Simulation summary

[DFT (PBE)] RuCoSi2 (P4/mmm): electronic density of states near the Fermi level (within about 0.2 eV) = 0.460 states/eV per atom
[DFT (r2SCAN)] D022 tantalum trialuminide, -2% uniaxial strain along [110]: electronic density of states near the Fermi level (within about 0.2 eV) = 0.132 states/eV per atom, strain energy E_s = 6.646 meV/atom, tension-positive uniaxial stress = -7.000 GPa
[PW91] CoSe (P63/mmc), on the lattice of TiSe: electronic density of states near the Fermi level (within about 0.2 eV) = 1.532 states/eV per atom, mean carrier speed at the Fermi energy = 1.650 10⁵ m/s, near-E_F spin polarization = -40.74 %, maximum site-projected spin moment = 1.056 μ_B
[DFT (PBEsol)] MgCu3O4 (Amm2): electronic density of states near the Fermi level (within about 0.2 eV) = 0.918 states/eV per atom, near-E_F spin polarization = -18.06 %, maximum site-projected spin moment = 0.277 μ_B
[PBE+U+D3(BJ)] ordered Cd0.5Zn0.5O (P4/mmm), on the lattice of MgZnO2 (remark: doubtful): electronic density of states near the Fermi level (within about 0.2 eV) = 0.025 states/eV per atom
[DFT (PBEsol)] PbLaFeTiO6 (F-43m): electronic density of states near the Fermi level (within about 0.2 eV) = 0.395 states/eV per atom, near-E_F spin polarization = -99.97 %, maximum site-projected spin moment = 0.925 μ_B
[DFT (r2SCAN)] Ta (Im-3m), -1% biaxial strain in the (001) plane: electronic density of states near the Fermi level (within about 0.2 eV) = 1.269 states/eV per atom, mean carrier speed at the Fermi energy = 6.107 10⁵ m/s
[DFT (PBEsol)] Sr2GaAl2Ge (Pmm2), +1.5% biaxial strain in the (100) plane: electronic density of states near the Fermi level (within about 0.2 eV) = 0.358 states/eV per atom, strain energy E_s = 3.163 meV/atom, avg. in-plane stress (+ = tension) = 1.430 GPa
[WC] RhCo (P-6m2): electronic density of states near the Fermi level (within about 0.2 eV) = 1.051 states/eV per atom, mean carrier speed at the Fermi energy = 3.685 10⁵ m/s, near-E_F spin polarization = -25.80 %, maximum site-projected spin moment = 2.028 μ_B
[DFT (r2SCAN)] A15 Mo3Ga (Pm-3n): electronic density of states near the Fermi level (within about 0.2 eV) = 0.433 states/eV per atom
[DFT (PBE)] AlCu (P4/mmm), +1% biaxial strain in the (110) plane: electronic density of states near the Fermi level (within about 0.2 eV) = 0.330 states/eV per atom, mean carrier speed at the Fermi energy = 9.798 10⁵ m/s, strain energy E_s = 1.966 meV/atom, avg. in-plane stress (+ = tension) = 2.219 GPa
[DFT (PBEsol)] MoP (P-6m2), -1% biaxial strain in the (0001) plane: electronic density of states near the Fermi level (within about 0.2 eV) = 0.364 states/eV per atom, mean carrier speed at the Fermi energy = 6.576 10⁵ m/s, strain energy E_s = 3.709 meV/atom, avg. in-plane stress (+ = tension) = -4.116 GPa